Calculated properties

Compound & Symmetry & System & Functional & Formation enthalpy [eV/atom] \\
\hline
MgMo2O4 & Fd-3m & - & r²SCAN+U+rVV10 & -2.26 \\
Ta2TiC3 & P6_3/mmc & - & DFT (r2SCAN) & -0.77 \\
LaPt2B & P6222 & no spin & DFT (PBE) & -0.92 \\
DyLi5S4 & R-3m & - & DFT (r2SCAN) & -1.72 \\